First-principles data

HSE06 on r²SCAN geometries gives a Zn atom (bonded to 4 O; 2.88 Å from the defect) at an O vacancy (charge +2; the missing O was bonded to 1 In, 2 Ga and 1 Zn; nearest metals Ga at 2.3 Å, In at 2.4 Å, Ga at 2.5 Å, Ga at 2.8 Å and Zn at 2.9 Å) in amorphous InGaZnO4 (remark: such values missed their lab check; a learned potential made the glass) a quadrupole coupling C_Q of ⁶⁷Zn of 34.1 MHz.
HSE06 on r²SCAN geometries gives a Zn atom (bonded to 4 O at 1.95 to 2.01 Å) in a-InGaZnO (In:Ga:Zn = 1:3:6) (defect-free, quenched sample 2) (remark: such values missed their lab check; a learned potential made the glass) a quadrupole coupling C_Q of ⁶⁷Zn of 19.8 MHz.
r²SCAN predicts that a Zn atom (bonded to 4 O; 3.09 Å from the defect) at interstitial H (charge +1; as a hydroxyl; nearest metals Zn at 2.3 Å, In at 2.7 Å, Zn at 2.7 Å, Zn at 2.8 Å and In at 2.8 Å) in amorphous In-Zn oxide (In:Zn = 1:3) (remark: such values missed their lab check; a learned potential made the glass) has a quadrupole coupling C_Q of ⁶⁷Zn of 26.2 MHz and a field-gradient asymmetry η of 0.45.
r²SCAN gives a Zn atom (bonded to 4 O; 3.55 Å from the defect) at interstitial H (charge -1; as H on metal; nearest metals Zn at 1.7 Å, In at 1.9 Å, Zn at 2.5 Å, In at 2.9 Å and Zn at 3.2 Å) in a-InGaZnO (In:Ga:Zn = 1:1:4) (remark: such values missed their lab check; a learned potential made the glass; usually not the lowest form at this charge) a quadrupole coupling C_Q of ⁶⁷Zn of -34.6 MHz and a field-gradient asymmetry η of 0.72.